When delafossite CoCuO₂ (temperature: 600, bands: hse06, doping: 21) is calculated with r²SCAN's bands fitted to HSE06's (with spin-orbit coupling), the band gap E_g used in the calculation (HSE06 including spin–orbit interaction, overlap counted as negative) is 2.43 eV.

When P₂Se₃ in P2₁/c, #14 (temperature: 600, bands: hse06, doping: 21) is calculated with r²SCAN's bands fitted to HSE06's (with spin-orbit coupling), the band gap E_g used in the calculation (HSE06 including spin–orbit interaction, overlap counted as negative) is 2.47 eV.